Simulation summary

BaAg3 (R-3m) / r2SCAN / R(450 nm) 56 % / R(550 nm) 59 % / R(633 nm) 62 % / R(650 nm) 63 %
Am2ClF6 (C2/m) / r2SCAN / DOS(EF) (with SOC) 0.72 per eV per atom
Mn2NiPd9 (P4/mmm) / r²SCAN + spin-orbit coupling / local orbital moment on Mn for spin quantisation along the c axis 0.005 Bohr magnetons / local orbital moment on Ni for spin quantisation along the c axis 0.100 Bohr magnetons / mL(Mn) with spins along the a direction 0.006 Bohr magnetons / mL(Ni) with spins along the a direction 0.113 Bohr magnetons
Mg4Pd15Cu (P4/mmm) / r2SCAN / electric field gradient (EFG) Vzz at copper nuclei -0.27 ×10²¹ V/m² / copper electric field gradient (EFG) asymmetry parameter 0.00 / size of the Cu NMR quadrupolar coupling CQ 1.43 MHz / highest Cu NQR frequency 0.713 MHz
CaPbMgCl6 (P-31c) / r²SCAN+rVV10 / distance to the convex hull 34 meV/atom / E_coh 3.80 eV per atom / theoretical density 3.35 g/cm3 / SOC-corrected formation energy -2.097 eV per atom
Ag7Te2S2 (C2/m) / r2SCAN / plasma energy 2.17 eV / rms band velocity at the Fermi level 3.16 ×10⁵ m/s / ρ·λ 36.2 ×10⁻¹⁶ Ω m² / smallest principal plasma frequency 1.50 eV / maximum Drude plasma frequency 2.97 eV / best-axis ρλ 22.2 ×10⁻¹⁶ Ω m²
Ba2NiPdO5 (Cmc21) / HSE06 / highest Ni on-site moment magnitude within atom-centered spheres 1.71 Bohr magnetons / highest O on-site moment magnitude within atom-centered spheres 0.20 Bohr magnetons / highest Pd on-site moment magnitude within atom-centered spheres 0.19 Bohr magnetons
Y2NbIr4Ga3 (P-4m2) / r2SCAN / L* 75 / CIELAB red-green coordinate a* 0.00 / CIELAB yellow-blue coordinate b* -1 / colour coordinate C* (CIELAB) 1